Calculated properties

beta-silicon nitride, B at the Si position complexed with a missing N atom, on the N site with 3 Si neighbours at a mean 1.73 Å, net spin 0 μB at charge +2 and 1 μB at charge +1
functional: r²SCAN + one-dimensional multiphonon theory with HSE06 coupling
remark: one charge is never the lowest (negative U); the carrier changes its orbital on the way; from an extrapolated curve; other routes probably dominate; such values missed their lab check badly, and real capture can be far faster
direct multiphonon capture cross-section at 300 K (electron capture at charge +2): 6e-20 cm²

rutile TiO2 (P42/mnm), Au on Ti's site, net spin 1 μB at charge -2 and 0 μB at charge -3, in a metastable form at charge -2
functional: HSE06 + one-dimensional multiphonon theory
remark: depends on the cell's size; a lower state was found; such values missed their lab check badly, and real capture can be far faster
direct multiphonon capture cross-section at 300 K (electron capture at charge -2): 9.9e-16 cm²
direct multiphonon capture cross-section at 150 K (electron capture at charge -2): 1.2e-15 cm²
direct multiphonon capture cross-section at 450 K (electron capture at charge -2): 8.9e-16 cm²
direct multiphonon capture coefficient at 300 K (electron capture at charge -2): 1.2e-08 cm³/s
activation energy of the capture cross-section near 300 K (electron capture at charge -2): -0.01 eV

ordered Hf₀.₅Zr₀.₅O₂ (Pc), La at the Zr position complexed with a missing O atom, on the O site with 1 Hf + 2 Zr neighbours at a mean 2.11 Å, net spin 0 μB at charge -1 and 1 μB at charge -2
functional: HISS + one-dimensional multiphonon theory with HSE06 coupling
remark: one charge is never the lowest (negative U); such values missed their lab check badly, and real capture can be far faster
direct multiphonon capture cross-section at 300 K (electron capture at charge -1): 1.4e-17 cm²

β-gallium(III) oxide, F at the O position complexed with a missing Ga atom, on the Ga site with 4 O neighbours at a mean 1.84 Å and the O site with 3 Ga neighbours at a mean 1.91 Å, net spin 1 μB at charge -1 and 0 μB at charge -2, in a metastable form at charge -1
functional: r²SCAN + one-dimensional multiphonon theory with HSE06 coupling
remark: such values missed their lab check badly, and real capture can be far faster
direct multiphonon capture cross-section at 300 K (electron capture at charge -1): 4.5e-20 cm²

zinc-blende GaAs (F-43m), F on As's site, net spin 1 μB at charge +1 and 0 μB at charge 0
functional: HISS + one-dimensional multiphonon theory with HSE06 coupling
remark: one charge is never the lowest (negative U); it has rearranged away from the named sites; one vibration describes it poorly; from an extrapolated curve; such values missed their lab check badly, and real capture can be far faster
direct multiphonon capture cross-section at 300 K (hole capture at charge 0): 1.2e-15 cm²

diamond cubic silicon (Fd3̄m), Sb on a lattice site complexed with interstitial Si, net spin 1 μB at charge 0 and 0 μB at charge -1
functional: r²SCAN + one-dimensional multiphonon theory with HSE06 coupling
remark: it has rearranged away from the named sites; other routes probably dominate; such values missed their lab check badly, and real capture can be far faster
direct multiphonon capture cross-section at 300 K (electron capture at charge 0): 2.1e-17 cm²

3C-silicon carbide, Be at the Si position, net spin 1 μB at charge -1 and 0 μB at charge -2
functional: HSE06 + one-dimensional multiphonon theory
remark: such values missed their lab check badly, and real capture can be far faster
direct multiphonon capture cross-section at 300 K (electron capture at charge -1): 1.3e-18 cm²
direct multiphonon capture cross-section at 150 K (electron capture at charge -1): 3.8e-19 cm²
direct multiphonon capture cross-section at 450 K (electron capture at charge -1): 2.1e-18 cm²
direct multiphonon capture coefficient at 300 K (electron capture at charge -1): 2.6e-11 cm³/s
activation energy of the capture cross-section near 300 K (electron capture at charge -1): 0.04 eV

wurtzite zinc(II) oxide, Te at the O position, net spin 0 μB at charge +2 and 1 μB at charge +1
functional: DD-r²SCAN + one-dimensional multiphonon theory with HSE06 coupling
remark: a lower electronic state was found; one vibration describes it poorly; from an extrapolated curve; other routes probably dominate; such values missed their lab check badly, and real capture can be far faster
direct multiphonon capture cross-section at 300 K (electron capture at charge +2): 6e-16 cm²